Calculated properties

Crystal & Symmetry & System & Theory & Result \\
\hline
(010)-oriented YO2 surface & C2/m, No. 12 & film 5.6 angstroms in thickness & PBEsol & surface energy γ 1.45 J/m^2 \\
(11-20)-oriented YCo2Zn surface & R3m, No. 160 & film 4.0 angstroms in thickness & PBEsol & magnetic moment 0.41 μB per atom \\